crystal, symmetry, case, theory, work function Φ [eV]
Ca3InO, P63/mmc, "(11-20) surface, 6.8 Å film", DFT-PBEsol, 3.25
SrMgPt2Si2, P-3m1, "(10-10) surface, 11.0 Å film", DFT-r2SCAN, 4.45